First-principles data

Compound, Symmetry, Method, Result
2H-BaNiO₃, "P6₃/mmc, No. 194", r2SCAN+U, volume expansion upon Li insertion 9.1 %; average Li insertion potential vs. Li metal 2.09 V; ΔE vs. competing phases (Li-filled host) 58 meV per atom; moles of Li atoms taken up per mole of host formula units 1; average binding energy of interstitial Li 2.09 eV
BaV3O8, P21/m, r2SCAN+U, volume expansion upon Li insertion 1.4 %; average Li insertion potential vs. Li metal 2.19 V; ΔE vs. competing phases (Li-filled host) 58 meV per atom; moles of Li atoms taken up per mole of host formula units 1; average binding energy of interstitial Li 2.19 eV
O₉Ti₂V₄, "P3̄c1, No. 165", r2SCAN meta-GGA, volume expansion upon Li insertion 5.1 %; average Li insertion potential vs. Li metal 0.98 V; average binding energy of interstitial Li 0.98 eV; moles of Li atoms taken up per mole of host formula units 2; ΔE vs. competing phases (Li-filled host) 42 meV per atom
CeNi(BO3)2, R-3, r2SCAN+U, volume expansion upon Li insertion 11.8 %; average Li insertion potential vs. Li metal 2.30 V; ΔE vs. competing phases (Li-filled host) 74 meV per atom; moles of Li atoms taken up per mole of host formula units 1; average binding energy of interstitial Li 2.30 eV
K3U4O12, Im-3m, r2SCAN meta-GGA, volume expansion upon Li insertion 1.6 %; average Li insertion potential vs. Li metal 2.48 V; average binding energy of interstitial Li 2.48 eV; ΔE vs. competing phases (Li-filled host) 28 meV per atom
MgMnO3, R-3, r2SCAN meta-GGA, volume expansion upon Li insertion 7.0 %; average Li insertion potential vs. Li metal 1.69 V; average binding energy of interstitial Li 1.69 eV; ΔE vs. competing phases (Li-filled host) 86 meV per atom